{"compound": "CaFeBiHfO₆", "space_group": "R3", "method": "hybrid DFT (HSE06)", "remark": "not the ground state", "density [g/cm³]": 7.218, "mean distance to the nearest neighbour [Å]": 2.073, "lattice constant a [Å]": 5.491, "lattice constant c [Å]": 15.31, "mean distance from Bi to its 6 nearest neighbours [Å]": 2.386, "mean distance from Fe to its 6 nearest neighbours [Å]": 2.073}
{"compound": "Ca₂LaAlN", "space_group": "P4/mmm", "method": "DFT (r2SCAN)", "density [g/cm³]": 3.525, "mean distance to the nearest neighbour [Å]": 2.680, "lattice constant a [Å]": 4.930, "lattice constant c [Å]": 5.041, "mean distance from the Al site to its 12 nearest neighbours [Å]": 3.512}
{"compound": "KH₂I", "space_group": "Pmmn", "method": "DFT (r2SCAN)", "density [g/cm³]": 2.149, "mean distance to the nearest neighbour [Å]": 2.124, "lattice constant a [Å]": 4.908, "lattice constant b [Å]": 4.997, "lattice constant c [Å]": 10.59, "mean distance from the K site to its 14 nearest neighbours [Å]": 4.090}
{"compound": "TiNb₂CN₂", "space_group": "P3m1", "method": "DFT (r2SCAN)", "density [g/cm³]": 7.031, "mean distance to the nearest neighbour [Å]": 2.201, "lattice constant a [Å]": 2.975, "lattice constant c [Å]": 8.433, "mean distance from the Nb site to its 6 nearest neighbours [Å]": 2.225}
{"compound": "wurtzite germanium carbide", "method": "DFT (r2SCAN)", "density [g/cm³]": 5.904, "mean distance to the nearest neighbour [Å]": 1.974, "lattice constant a [Å]": 3.220, "lattice constant c [Å]": 5.301, "shortest distance from Ge to another atom [Å]": 1.974}
{"compound": "Zr₄PbGe", "space_group": "Imma", "method": "DFT (r2SCAN)", "density [g/cm³]": 8.117, "mean distance to the nearest neighbour [Å]": 2.871, "lattice constant a [Å]": 5.742, "lattice constant b [Å]": 5.782, "lattice constant c [Å]": 15.89, "mean distance from the Pb site to its 9 nearest neighbours [Å]": 2.985}
{"compound": "TiCrNiAl", "space_group": "F4̄3m", "system": "+2.4% [001] uniaxial strain", "method": "DFT (r2SCAN)", "density [g/cm³]": 5.475, "mean distance to the nearest neighbour [Å]": 2.635, "shortest distance from Ni to its first shell of neighbours [Å]": 2.635, "longest distance from Ni to its first shell of neighbours [Å]": 2.635, "mean transverse strain [%]": -0.931}
{"compound": "In4PBiSb2", "space_group": "R3m", "method": "DFT (r2SCAN)", "density [g/cm³]": 5.837, "mean distance to the nearest neighbour [Å]": 2.745, "lattice constant a [Å]": 4.555, "lattice constant c [Å]": 44.79, "mean distance from the In site to its first shell of neighbours [Å]": 2.791}
{"compound": "Zr₂Ag", "space_group": "Immm", "method": "DFT (r2SCAN)", "density [g/cm³]": 7.544, "mean distance to the nearest neighbour [Å]": 3.024, "lattice constant a [Å]": 3.257, "lattice constant b [Å]": 3.262, "lattice constant c [Å]": 12.03, "mean distance from the Ag site to its 12 nearest neighbours [Å]": 3.103}
{"compound": "HfTaCu", "space_group": "P4/nmm", "method": "DFT (PBEsol)", "density [g/cm³]": 13.96, "mean distance to the nearest neighbour [Å]": 2.716, "lattice constant a [Å]": 3.298, "lattice constant c [Å]": 9.254, "mean distance from the Ta site to its 14 nearest neighbours [Å]": 3.041}
{"compound": "GdSeF", "space_group": "P4/nmm", "method": "DFT (PBEsol)", "density [g/cm³]": 7.960, "mean distance to the nearest neighbour [Å]": 2.622, "lattice constant a [Å]": 3.885, "lattice constant c [Å]": 7.054, "mean distance from the Se site to its 13 nearest neighbours [Å]": 3.157, "measured": "a = 3.93, c = 7.08 Å (PbFCl type)"}
{"compound": "NbRu₂Al", "space_group": "Fm3̄m", "system": "+1.5% (001) biaxial strain", "method": "DFT (r2SCAN)", "density [g/cm³]": 8.995, "mean distance to the nearest neighbour [Å]": 2.683, "shortest distance from Ru to its first shell of neighbours [Å]": 2.683, "longest distance from Ru to its first shell of neighbours [Å]": 2.683, "strain normal to the (001) plane [%]": -0.972}
{"compound": "Mo₂IrCuAl₂", "space_group": "F222", "method": "DFT (PBEsol)", "density [g/cm³]": 9.461, "mean distance to the nearest neighbour [Å]": 2.468, "lattice constant a [Å]": 4.904, "lattice constant b [Å]": 7.795, "lattice constant c [Å]": 9.213, "mean distance from the Mo site to its first shell of neighbours [Å]": 2.450}
{"compound": "Au₄Li", "space_group": "I4/mmm", "method": "DFT (r2SCAN)", "density [g/cm³]": 15.87, "mean distance to the nearest neighbour [Å]": 2.776, "lattice constant a [Å]": 2.805, "lattice constant c [Å]": 21.13, "mean distance from the Li site to its 12 nearest neighbours [Å]": 2.772}
{"compound": "Ba3SrHf2SeS7", "space_group": "P1", "method": "DFT (r2SCAN)", "density [g/cm³]": 4.449, "mean distance to the nearest neighbour [Å]": 2.596, "lattice constant a [Å]": 6.796, "lattice constant b [Å]": 6.853, "lattice constant c [Å]": 9.869, "mean distance from S to its nearest neighbour [Å]": 2.391}
{"compound": "GeTe2", "space_group": "P63mc", "method": "r2SCAN+rVV10", "density [g/cm³]": 6.664, "mean distance to the nearest neighbour [Å]": 2.855, "lattice constant a [Å]": 4.039, "lattice constant c [Å]": 11.56, "mean distance from the Ge site to its 6 nearest neighbours [Å]": 2.863}
{"compound": "Mo4Pt3Rh", "space_group": "Cmm2", "method": "DFT (r2SCAN)", "density [g/cm³]": 14.88, "mean distance to the nearest neighbour [Å]": 2.718, "lattice constant a [Å]": 5.459, "lattice constant b [Å]": 8.905, "lattice constant c [Å]": 4.919, "mean distance from the Rh site to its 12 nearest neighbours [Å]": 2.762}
{"compound": "Nb₂W₅", "space_group": "R3̄m", "method": "DFT (r2SCAN)", "density [g/cm³]": 15.97, "mean distance to the nearest neighbour [Å]": 2.740, "lattice constant a [Å]": 4.525, "lattice constant c [Å]": 19.43, "mean distance from the Nb site to its 8 nearest neighbours [Å]": 2.786}
{"compound": "Mg₂Sc₂Pt₄B", "space_group": "I4/mmm", "method": "DFT (r2SCAN)", "density [g/cm³]": 10.60, "mean distance to the nearest neighbour [Å]": 2.318, "lattice constant a [Å]": 6.215, "lattice constant c [Å]": 7.537, "mean distance from the Pt site to its first shell of neighbours [Å]": 2.090}
{"compound": "AlLaPtAu", "space_group": "R3m", "method": "DFT (r2SCAN)", "density [g/cm³]": 10.62, "mean distance to the nearest neighbour [Å]": 2.747, "lattice constant a [Å]": 4.375, "lattice constant c [Å]": 15.78, "mean distance from the Al site to its 6 nearest neighbours [Å]": 2.623}
{"compound": "Mg₂AsN₃", "space_group": "Cmc2₁", "method": "DFT (r2SCAN)", "density [g/cm³]": 3.828, "mean distance to the nearest neighbour [Å]": 1.877, "lattice constant a [Å]": 9.929, "lattice constant b [Å]": 5.742, "lattice constant c [Å]": 5.039, "mean distance from the As site to its 4 nearest neighbours [Å]": 1.808}
{"compound": "BaMgC₂O₆", "space_group": "R3̄", "method": "DFT (r2SCAN)", "density [g/cm³]": 3.840, "mean distance to the nearest neighbour [Å]": 1.515, "lattice constant a [Å]": 5.030, "lattice constant c [Å]": 16.67, "mean distance from the Ba site to its 6 nearest neighbours [Å]": 2.821, "measured": "BaMgC2O6 (norsethite): density = 3.838 g/cm³ (298 K, X-ray cell volume)"}
{"compound": "PbS2", "space_group": "I4/mcm", "method": "DFT (r2SCAN)", "density [g/cm³]": 6.304, "mean distance to the nearest neighbour [Å]": 2.418, "lattice constant a [Å]": 6.154, "lattice constant c [Å]": 7.549, "mean distance from S to its nearest neighbour [Å]": 2.078}
{"compound": "Ca₂Rh₃Pt₂B₄", "space_group": "Fmmm", "method": "DFT (r2SCAN)", "density [g/cm³]": 8.868, "mean distance to the nearest neighbour [Å]": 2.298, "lattice constant a [Å]": 5.535, "lattice constant b [Å]": 9.971, "lattice constant c [Å]": 11.16, "mean distance from the Pt site to its 4 nearest neighbours [Å]": 2.154}